BLYP run on Ge4H, sheet finished: computed band gap = 0.4 eV